According to HSE06 on r²SCAN geometries, an In atom (neighbours O at 2.03, 2.14 and 2.27 Å; H at 1.94 Å; nearest metal In at 2.99 Å; 1.79 Å from the defect) at an O vacancy holding one H (charge 0; as H on metal; the missing O was bonded to 2 In and 2 Zn; nearest metals In at 1.8 Å, In at 2.2 Å, Zn at 2.3 Å, Zn at 2.5 Å and Ga at 4.0 Å) in amorphous InGaZnO4 of low density (5.24 g/cm³) (remark: not checked against measurements; a learned potential made the glass; this method's Ga and In couplings were 30 to 70% too small in two measured radicals; the isotropic part lacks core polarization; this form is never the stable one in HSE06) has a Fermi contact term for ¹¹⁵In of 983 MHz, a principal value of A(¹¹⁵In) with the smallest magnitude of 950 MHz, a middle eigenvalue of the In-115 hyperfine matrix (ordered by magnitude) of 960 MHz and an A_max(¹¹⁵In) (hyperfine principal value of largest magnitude) of 1039 MHz.